Computed values

With HSE06@PBE, we obtain for Ta₂Se₅ (Pmmn, orthorhombic) a theoretical band gap of 1.37 eV.
Experimentally, CoPt (CuAuI type, P4/mmm) has an ordered moment of 1.6 μB (for Co, atomically ordered). With revPBE, we obtain for CoPt (Pm-3m) a density of states N(E) averaged over approximately EF ± 0.2 eV of 1.621 states/eV per atom, a spin polarisation in the vicinity of the Fermi level of -87.31 % and a largest on-site spin moment of 1.978 μB.
Calculations on AlCuMo₃Nb₃ (R3, rhombohedral) with DFT-PBEsol yield a lattice constant a of 7.069 angstrom, a unit-cell parameter c of 8.631 angstrom, a crystal density of 8.763 g/cm^3, a mean nearest-neighbour (NN) spacing of 2.554 angstrom, a shortest bond length from Mo to its first coordination sphere of 2.485 angstrom and a longest Mo bond length in the first coordination shell of 3.106 angstrom.
Calculations on Li2InCd (Fm-3m) (at 2 GPa) with WC yield a density of states N(E) averaged over approximately EF ± 0.2 eV of 0.268 states/eV per atom.
With MACE-MPA-0 (machine-learned potential), we obtain for CrMo₂VN₄ (P6̄m2, hexagonal) a Hill-averaged shear modulus GH of 183.3 GPa, a VRH Young's modulus of 474.1 GPa, an elastic modulus C11 of 623.7 GPa, an elastic modulus C12 of 270.8 GPa, an elastic modulus C13 of 229.6 GPa and an elastic modulus C33 of 728.0 GPa.
Calculations on chromium orthoniobate (I4̄m2, tetragonal) with vdW-DF-C09 (remark: doubtful) yield a density of states N(E) averaged over approximately EF ± 0.2 eV of 0.124 states/eV per atom and a spin polarisation in the vicinity of the Fermi level of 63.87 %.
Calculations on Cu₃Cl₂Br (I4/mmm, tetragonal) with DFT-PBEsol (remark: doubtful: the gap is so narrow that the bands may be inverted) yield an effective mass of electrons of 0.36 m0.
With MACE-MPA-0 (machine-learned potential), we obtain for Al₃Pd₂La (P6/mmm, hexagonal) a bulk modulus B0 of 92 GPa.